Computed values

r2SCAN run on Ta12Ag13N11 [P-3m1] finished: volume per atom = 13.4 Å³/atom
r2SCAN run on RhNaSi [Pnma] finished: volume per atom = 16.3 Å³/atom
r²SCAN+rVV10 run on Bi2NbSc [Pmma] finished: volume per atom = 25.9 Å³/atom
r2SCAN run on Sc6CrO12 [R-3] finished: volume per atom = 10.9 Å³/atom
r2SCAN run on NbTc4Ge2 [P42/mnm] finished: volume per atom = 15.4 Å³/atom
r2SCAN run on Sn4Co3Sc9 [Pm-3m] finished: volume per atom = 20.2 Å³/atom
r2SCAN run on V6CN [Pnn2] finished: volume per atom = 11.5 Å³/atom
r2SCAN run on Ti25N26 [R-3m] finished: volume per atom = 9.5 Å³/atom
r2SCAN run on Pt2Ni3Co [P2/c] finished: volume per atom = 12.4 Å³/atom
r²SCAN+rVV10 run on Nb2SiS6 [P-3m1] finished: volume per atom = 19.1 Å³/atom
r2SCAN run on tetragonal germanium arsenide finished: volume per atom = 20.4 Å³/atom
PBEsol run on Ir4Ge5 [P-4c2] finished: volume per atom = 16.1 Å³/atom